Computed values

r2SCAN run on AcAlO3 (Pm-3m) finished: bulk modulus = 203 GPa
r²SCAN+rVV10 run on Ba2(OH)3I (P-62m) finished: bulk modulus = 46 GPa
r2SCAN run on MgCuAs (Pnma) finished: bulk modulus = 87 GPa
r2SCAN run on Nd3TaO7 (Cmcm) finished: bulk modulus = 141 GPa
r2SCAN run on BaYO(BO3) (P-6) finished: bulk modulus = 93 GPa
r²SCAN+U run on K2NiF5 (P2_12_12_1) finished: bulk modulus = 40 GPa
r2SCAN run on SrPd2As2 (I4/mmm) finished: bulk modulus = 90 GPa
r²SCAN+rVV10 run on Zn2(NH2)F3 (C2) finished: bulk modulus = 53 GPa
r2SCAN run on ThCo2B6 (Immm) finished: bulk modulus = 242 GPa
r2SCAN run on ScMgIr2 (Fm-3m) finished: bulk modulus = 169 GPa
PBEsol run on UTc3C (Pm-3m) finished: bulk modulus = 284 GPa
r2SCAN run on cubic perovskite lithium barium fluoride finished: bulk modulus = 80 GPa [observed: bulk modulus = 74.24 GPa (single crystal, 293 K, adiabatic, ultrasonic pulse)]